Simulation summary

Within r2SCAN meta-GGA, CsClO2 (Cmcm) is found to have an elastic stiffness constant C11 of 31.0 GPa, an elastic stiffness constant C12 of 13.3 GPa, an elastic stiffness constant C13 of 20.1 GPa, an elastic stiffness constant C22 of 19.5 GPa, an elastic stiffness constant C23 of 8.4 GPa and an elastic stiffness constant C33 of 32.4 GPa. monoclinic CaFeP4O12 (C2/c) was studied in r2SCAN+U, where its elastic stiffness constant C44 equals 60.1 GPa, its elastic stiffness constant C55 equals 30.0 GPa, its elastic stiffness constant C66 equals 26.8 GPa, its elastic stiffness constant C15 equals 8.5 GPa, its elastic stiffness constant C25 equals -8.9 GPa and its elastic stiffness constant C35 equals -8.8 GPa. Sr2MgAl3 (R-3m) was studied in r2SCAN meta-GGA, where its elastic stiffness constant C11 equals 88.5 GPa, its elastic stiffness constant C12 equals 23.1 GPa, its elastic stiffness constant C13 equals 17.6 GPa, its elastic stiffness constant C33 equals 103 GPa, its elastic stiffness constant C44 equals 34.0 GPa and its elastic stiffness constant C14 equals 2.1 GPa. Within r2SCAN meta-GGA, tetragonal BaLaIn (P4/nmm) is found to have an elastic stiffness constant C11 of 40.2 GPa, an elastic stiffness constant C12 of 7.1 GPa, an elastic stiffness constant C13 of 18.9 GPa, an elastic stiffness constant C33 of 40.3 GPa, an elastic stiffness constant C44 of 11.3 GPa and an elastic stiffness constant C66 of 14.7 GPa. triclinic C10H24CdCl2N4S2 (P-1) was studied in r2SCAN+rVV10, where its elastic stiffness constant C11 equals 34.1 GPa, its elastic stiffness constant C12 equals 13.4 GPa, its elastic stiffness constant C13 equals 13.3 GPa, its elastic stiffness constant C22 equals 23.6 GPa, its elastic stiffness constant C23 equals 11.9 GPa and its elastic stiffness constant C33 equals 16.3 GPa. Within r2SCAN meta-GGA, InGa2AlS6 (C2/c) is found to have an elastic stiffness constant C46 of 17.0 GPa. Within r2SCAN meta-GGA, cubic SnS2 (Fd-3m) is found to have an elastic stiffness constant C11 of 72.1 GPa, an elastic stiffness constant C12 of 31.0 GPa and an elastic stiffness constant C44 of 38.4 GPa. Within r2SCAN meta-GGA, FeRu5Al6 (Immm) is found to have an elastic stiffness constant C44 of 143 GPa, an elastic stiffness constant C55 of 105 GPa and an elastic stiffness constant C66 of 127 GPa. Within r2SCAN meta-GGA, monoclinic Sr2PdSn2O8 (C2/m) is found to have an elastic stiffness constant C46 of -5.1 GPa. Within r2SCAN meta-GGA, tetragonal MnPd4Zn5 (P4/mmm) (remark: elastically unstable) is found to have an elastic stiffness constant C11 of 134 GPa, an elastic stiffness constant C12 of 159 GPa, an elastic stiffness constant C13 of 122 GPa, an elastic stiffness constant C33 of 176 GPa, an elastic stiffness constant C44 of 84.4 GPa and an elastic stiffness constant C66 of 88.8 GPa. monoclinic AgMn2S4 (P2/m) was studied in r2SCAN meta-GGA, where its elastic stiffness constant C11 equals 90.9 GPa, its elastic stiffness constant C12 equals 36.3 GPa, its elastic stiffness constant C13 equals 28.6 GPa, its elastic stiffness constant C22 equals 121 GPa, its elastic stiffness constant C23 equals 37.2 GPa and its elastic stiffness constant C33 equals 78.3 GPa. orthorhombic BaLaCuTe2Se (Cmcm) was studied in r2SCAN+rVV10, where its elastic stiffness constant C44 equals 23.6 GPa, its elastic stiffness constant C55 equals 25.2 GPa and its elastic stiffness constant C66 equals 33.9 GPa. Within r2SCAN+rVV10, BaIn2Te4 (P4/nbm) is found to have an elastic stiffness constant C11 of 38.4 GPa, an elastic stiffness constant C12 of 14.8 GPa, an elastic stiffness constant C13 of 13.8 GPa, an elastic stiffness constant C33 of 59.2 GPa, an elastic stiffness constant C44 of 13.4 GPa and an elastic stiffness constant C66 of 13.9 GPa. orthorhombic Hf3TiC4 (Cmmm) was studied in r2SCAN meta-GGA, where its elastic stiffness constant C44 equals 186 GPa, its elastic stiffness constant C55 equals 198 GPa and its elastic stiffness constant C66 equals 186 GPa. Within r2SCAN meta-GGA, rhombohedral NiTi3S6 (R-3) is found to have an elastic stiffness constant C15 of -8.6 GPa. C6H14CuN2O6 (P21) was studied in r2SCAN+rVV10, where its elastic stiffness constant C46 equals -0.4 GPa. orthorhombic Lu3Cu4Si4 (Immm) was studied in r2SCAN meta-GGA, where its elastic stiffness constant C44 equals 86.6 GPa, its elastic stiffness constant C55 equals 84.7 GPa and its elastic stiffness constant C66 equals 109 GPa. monoclinic YTaO4 (P21/c) was studied in r2SCAN meta-GGA, where its elastic stiffness constant C46 equals 1.6 GPa. tetragonal Ba2TiSi2O8 (P4bm) was studied in r2SCAN meta-GGA, where its elastic stiffness constant C11 equals 197 GPa, its elastic stiffness constant C12 equals 94.9 GPa, its elastic stiffness constant C13 equals 50.1 GPa, its elastic stiffness constant C33 equals 99.5 GPa, its elastic stiffness constant C44 equals 26.0 GPa and its elastic stiffness constant C66 equals 71.5 GPa. Experiment gives it a C11 of 140 GPa (fresnoite, 298 K, constant electric field), a C12 of 36 GPa (fresnoite, 298 K, constant electric field), a C13 of 24 GPa (fresnoite, 298 K, constant electric field), a C33 of 83 GPa (fresnoite, 298 K, constant electric field), a C44 of 33 GPa (fresnoite, 298 K, constant electric field) and a C66 of 59 GPa (fresnoite, 298 K, constant electric field). monoclinic Ca3LaIr (C2/m) was studied in r2SCAN meta-GGA, where its elastic stiffness constant C46 equals -1.1 GPa. Within r2SCAN+U, triclinic Fe7(HPO4)4(PO4)2 (P-1) is found to have an elastic stiffness constant C44 of 41.9 GPa, an elastic stiffness constant C55 of 38.4 GPa, an elastic stiffness constant C66 of 31.5 GPa, an elastic stiffness constant C14 of -8.7 GPa, an elastic stiffness constant C15 of -6.4 GPa and an elastic stiffness constant C16 of 4.0 GPa. Within r2SCAN meta-GGA, monoclinic Pr3AsS5Cl2 (Cc) is found to have an elastic stiffness constant C11 of 87.5 GPa, an elastic stiffness constant C12 of 40.5 GPa, an elastic stiffness constant C13 of 34.1 GPa, an elastic stiffness constant C22 of 92.3 GPa, an elastic stiffness constant C23 of 43.5 GPa and an elastic stiffness constant C33 of 95.1 GPa. Within r2SCAN meta-GGA, orthorhombic Sc2GaP (Cmcm) is found to have an elastic stiffness constant C44 of 50.6 GPa, an elastic stiffness constant C55 of 89.7 GPa and an elastic stiffness constant C66 of 48.7 GPa. Within r2SCAN meta-GGA, LaCuW2O8 (P-1) is found to have an elastic stiffness constant C11 of 141 GPa, an elastic stiffness constant C12 of 74.6 GPa, an elastic stiffness constant C13 of 47.7 GPa, an elastic stiffness constant C22 of 215 GPa, an elastic stiffness constant C23 of 79.4 GPa and an elastic stiffness constant C33 of 101 GPa.